{"formula": "alpha-SnO", "sg": "P4/nmm", "case": "started as Cmce (form 2)", "xc": "MACE-MPA-0 (machine-learned potential)", "remark": "doubtful: it includes the strain energy of another functional's geometry", "energy relative to the Cmce phase (form 1) [meV per atom]": -109.0}